Within r²SCAN on r²SCAN+rVV10 geometries, a C atom (in C11H24N3Zr, which has no bond to the surface; bonded to H, 2 C and Zr; one of 5 alike) of reacted ZrCp(NMe2)3 (turned into C11H24N3Zr (with H from the slab, with no bond to the surface)) on H/Ru(0001) (1 ML, fcc hollow) (coverage 0.99 per nm²) (remark: other products may be lower; the hole is probably overscreened in this small cell; a charge-transfer final state, so the main line may lie higher) is found to have a q_Bader(C) with the core hole (hole charge included) of -1.30 e and a Bader electron gain ΔN of the adsorbate in response to core ionization (overestimates the transferred charge) of 0.75.

A C atom (in C4H10N; bonded to 3 H and C; one of 2 alike) of reacted SiH2(NEt2)2 (split into C4H12NSi (on O) and C4H10N (on Si)) on dehydrated a-SiO2 (strained, exposed Si sites, 1.4 free OH nm⁻²) (coverage 0.69 per nm²) was studied in r²SCAN on r²SCAN+rVV10 geometries (remark: one small patch, and a learned potential made the glass; the surface is metastable, as it has a lower form; other products may be lower), where its ground-state Bader charge of C equals 0.00 e, its q_Bader(C) with the core hole (hole charge included) equals -1.09 e and its Bader electron gain ΔN of the adsorbate in response to core ionization (overestimates the transferred charge) equals 0.07.

A C atom (bonded to 2 H, N and C) of intact adsorbed BuNH2 on amorphous Si3N4 (NH2: 4.3 nm⁻², NH: 4.3 nm⁻²) (coverage 0.86 per nm²) was studied in r²SCAN on r²SCAN+rVV10 geometries (remark: one small patch, and a learned potential made the glass; the surface is metastable, as it has a lower form; a bond of the surface opens), where its ground-state Bader charge of C equals 0.29 e, its q_Bader(C) with the core hole (hole charge included) equals -0.76 e and its Bader electron gain ΔN of the adsorbate in response to core ionization (overestimates the transferred charge) equals 0.14.

A C atom (in CO; bonded to O, and to Co of the surface) of reacted Co(CO)3(NO) (split into C2CoNO3 (on Co and Si) and CO (on Co)) on pristine CoSi2(111) terminated by a complete Si–Co–Si triple layer (coverage 0.91 per nm²) was studied in r²SCAN on r²SCAN+rVV10 geometries (remark: other products may be lower), where its ground-state Bader charge of C equals 0.84 e, its q_Bader(C) with the core hole (hole charge included) equals 0.14 e and its Bader electron gain ΔN of the adsorbate in response to core ionization (overestimates the transferred charge) equals 1.10.

Within r²SCAN on r²SCAN+rVV10 geometries, a C atom (bonded to 2 H, C and S) of intact adsorbed BuSH on HfO2(-111) (monoclinic, hydroxylated, 2.3 terminal OH nm⁻² + 2.3 bridging OH nm⁻²) (coverage 0.76 per nm²) is found to have a ground-state Bader charge of C of -0.06 e, a q_Bader(C) with the core hole (hole charge included) of -1.07 e and a Bader electron gain ΔN of the adsorbate in response to core ionization (overestimates the transferred charge) of 0.14.

A C atom (in C7H10Ru; bonded to 3 C and Ru) of the adsorbed product of the step Si-H* + Ru(EtCp)(dmpd) → Si-Ru(EtCp)* + Hdmpd (dmpd = 2,4-dimethylpentadienyl) on Si(100)-(2×1), with one H on each dimer atom (coverage 0.85 per nm²) was studied in r²SCAN on r²SCAN+rVV10 geometries (remark: the product may have lower forms), where its ground-state Bader charge of C equals -0.07 e.

Within DFT (r2SCAN), the bound C–vacancy pair, with the vacancy on the Sc site, in scandium trialuminide in Pm-3m (C next to 4 Al and 1 Sc) is found to have a partial charge on carbon from Bader analysis of -3.08 e and a QTAIM atomic basin volume of C of 20.7 Å3.

Within r²SCAN on r²SCAN+rVV10 geometries, a C atom (in C2H5Ga; bonded to 3 H and C) of reacted GaEt3 (split into C2H5Ga (on Ir and O), C2H5 (on O) and C2H5 (on Ir)) on Ir(111) surface with a 1/4 ML (2×2) oxygen overlayer in fcc hollow sites (coverage 0.98 per nm²) (remark: other products may be lower) is found to have a ground-state Bader charge of C of 0.07 e, a q_Bader(C) with the core hole (hole charge included) of -1.09 e and a Bader electron gain ΔN of the adsorbate in response to core ionization (overestimates the transferred charge) of 0.48.

Within r²SCAN on r²SCAN+rVV10 geometries, a C atom (in C6H16HfN2; bonded to 3 H and N; one of 2 alike) of the adsorbed product of the step O-H* + O-Hf(NEtMe)3* → (O)2Hf(NEtMe)2* + HNEtMe (earlier: Hf(NEtMe)4 binds at O-H and loses NEtMe as HNEtMe) on hydroxylated alpha-phase Al2O3 (0001) with 15.3 × 10¹⁴ bridging OH groups per cm² (coverage 0.73 per nm²) (remark: the product may have lower forms) is found to have a ground-state Bader charge of C of 0.40 e, a q_Bader(C) with the core hole (hole charge included) of -0.75 e and a Bader electron gain ΔN of the adsorbate in response to core ionization (overestimates the transferred charge) of 0.13.

Within r²SCAN on r²SCAN+rVV10 geometries, a C atom (in C8H25N4Sn; bonded to 3 H and N; one of 8 alike) of reacted Sn(NMe2)4 (turned into C8H25N4Sn (with H from the slab, on Ga and O)) on am-InGaZnO4 with a surface OH concentration of 6.9 per nm² (coverage 0.86 per nm²) (remark: one small patch, and a learned potential made the glass; the surface is metastable, as it has a lower form; other products may be lower) is found to have a ground-state Bader charge of C of 0.26 e, a q_Bader(C) with the core hole (hole charge included) of -0.81 e, a Bader electron gain ΔN of the adsorbate in response to core ionization (overestimates the transferred charge) of 0.14 and a highest minus lowest initial-state C 1s core-level shift (CLS) among like atoms of 0.24 eV.

Within r²SCAN on r²SCAN+rVV10 geometries, a C atom (bonded to H, N and 2 C; one of 2 alike) of gaseous (di-sec-butylamino)silane (SiH3(NsBu2)) (isolated molecule) is found to have a ground-state Bader charge of C of 0.42 e and a q_Bader(C) with the core hole (hole charge included) of -0.70 e.

A C atom (in CHO2; bonded to 2 O, and to 2 Ru of the surface) of reacted HCOOH (split into CHO2 (on Al and Ru) and H (on Ru)) on bare RuAl(110) surface (coverage 1.00 per nm²) was studied in r²SCAN on r²SCAN+rVV10 geometries (remark: other products may be lower), where its ground-state Bader charge of C equals 1.07 e, its q_Bader(C) with the core hole (hole charge included) equals 0.17 e and its Bader electron gain ΔN of the adsorbate in response to core ionization (overestimates the transferred charge) equals 1.02.